r²SCAN with half a core hole predicts that an O atom (neighbours Ga at 1.90 Å (which has 5 O), Ga at 1.91 Å (5 O), In at 2.16 Å (6 O), In at 2.26 Å (6 O)) in InGaZnO$_{4}$ (amorphous) (defect-free, quenched sample 8, 1 eV broadening, energy scale calibrated to ZnO's measured peak) (remark: not checked against measurements; a learned potential made the glass) has a peak absorption cross section at the oxygen K edge (1st peak out of 2) of 1.11 Mb and an absolute height of the 2nd of 2 peaks in the oxygen K-edge absorption spectrum of 1.17 Mb.